Within r2SCAN+rVV10, PdS2O5 in C2/c is found to have a theoretical VBM–CBM gap of 0.87 eV. orthorhombic Pd4Ag5 in Immm, No. 71 ((100) plane strained biaxially by +1.5%) was studied in HSE06, where its theoretical VBM–CBM gap equals 0.00 eV. monoclinic SOI2 in P21/c, No. 14 (pressurized to 1 GPa) was studied in rev-vdW-DF2, where its theoretical VBM–CBM gap equals 1.10 eV. orthorhombic CSi4 in Imm2, No. 44 ((001) plane strained biaxially by +1.5%) was studied in GFN1-xTB (tight binding), where its theoretical VBM–CBM gap equals 0.00 eV. When Si0.8C0.2 (alloy, amorphous) is measured, the band gap is 2.0 eV (film, plasma-deposited from SiH4 and C2H4).